First-principles data

formula; space group; method; bulk modulus [GPa]
Fe2Co2Al7; C2/m; r²SCAN; 137
cesium samarium copper selenide CsSm2CuSe4; Cmcm, No. 63; r2SCAN+rVV10; 50
V5Si3N; P63/mcm, No. 193; r²SCAN; 216
cubic Laves phase W2Hf; -; r2SCAN+rVV10; 236